Simulation summary

According to r2SCAN+rVV10, Sc2Ca3S5 in #166 has a volume of 20.3 Å³/atom.
At the r2SCAN+rVV10 level, Ga2Al3Sb3Te3 in P1 shows a volume of 30.0 Å³/atom.